DFT results

According to r2SCAN meta-GGA, Ga5P3Se2S in Pmm2, no. 25 has an avg. Bader vol. (Ga) of 14.5 Å^3, an avg. Bader vol. (P) of 26.0 Å^3, an avg. Bader vol. (Se) of 30.6 Å^3 and an avg. Bader vol. (S) of 30.3 Å^3.
At the r2SCAN shifted to the HSE06 gap level, erbium pyrogermanate (Er2Ge2O7) (remark: 4f levels left out) shows a direct absorption onset at α = 1 μm⁻¹ of 5.81 eV, a theoretical absorption onset relative to the band gap of 0.04 eV, a direct absorption onset at α = 10 μm⁻¹ of 6.68 eV, a direct absorption coefficient at 589 nm of 0.00 per μm and an ideal PCE at 0.5 μm absorber thickness (direct transitions only) of 0.0 %.
According to r2SCAN meta-GGA, La3YIr8 in R3m, no. 160 has an interband ε_2 at 0.5 eV of 89, an interband ε_2 at 0.75 eV of 70, an interband ε_2 at 1 eV of 58, an interband ε_2 at 1.25 eV of 57, an interband ε_2 at 1.5 eV of 54 and an interband ε_2 at 2 eV of 27.
According to HSE06 hybrid DFT, CsMnPuCl6 in P312, no. 149 has a max. abs. magnetic moment per Pu atom (within atomic spheres) of 4.71 μB and a max. abs. magnetic moment per Mn atom (within atomic spheres) of 4.50 μB.